Calculated properties

We ran r²SCAN+rVV10 on the point defect Ag_As in monoclinic As2Te3 (4i Wyckoff site, 6 Te neighbours, mean distance 2.87 Å) (remark: this charge state isn't settled) and found that its Bader charge on Ag for defect charge state q = 0 is 0.16 e, its Bader charge on Ag for defect charge state q = -1 is 0.14 e and its Bader charge on Ag for defect charge state q = -2 is 0.14 e.